Computed values

Within r2SCAN+U shifted to the HSE06 gap, Fe6O7F5 (space group P1) is found to have a calculated excess of the optical onset over the energy gap of 0.23 eV, a lowest photon energy with direct absorption coefficient α_dir ≥ 10 μm⁻¹ of 2.19 eV, an α_direct at λ = 589 nm of 5.5 per μm and a η_max of an ideal 0.5 μm thick solar cell (direct transitions only) of 20.8 %.

Bi5Ga3Cl12 (space group R-3c, #167) was studied in r2SCAN shifted to the HSE06 gap + spin-orbit coupling, where its calculated excess of the optical onset over the energy gap equals 0.01 eV, its lowest photon energy with direct absorption coefficient α_dir ≥ 10 μm⁻¹ equals 2.90 eV, its α_direct at λ = 589 nm equals 9.0 per μm and its η_max of an ideal 0.5 μm thick solar cell (direct transitions only) equals 13.4 %.

Within r2SCAN+rVV10 shifted to the HSE06 gap, C20H30Cl2MnN8O4 (space group P-1, #2) is found to have a calculated excess of the optical onset over the energy gap of 0.10 eV, a lowest photon energy with direct absorption coefficient α_dir ≥ 10 μm⁻¹ of 3.90 eV, an α_direct at λ = 589 nm of 0.00 per μm and a η_max of an ideal 0.5 μm thick solar cell (direct transitions only) of 3.3 %.

Within r2SCAN+rVV10 shifted to the HSE06 gap, CuAs4S3Cl (space group Pbcm, #57) is found to have a calculated excess of the optical onset over the energy gap of 0.32 eV, a lowest photon energy with direct absorption coefficient α_dir ≥ 10 μm⁻¹ of 3.00 eV, an α_direct at λ = 589 nm of 0.00 per μm and a η_max of an ideal 0.5 μm thick solar cell (direct transitions only) of 8.6 %.